rigid-ion Morse (force field) gives Mg3Zn5O8 [Pm] (Pm order with 54% unlike pairs) an energy difference ΔE with respect to the Pm arrangement having 42% dissimilar-atom pairs of -0.270 meV/atom.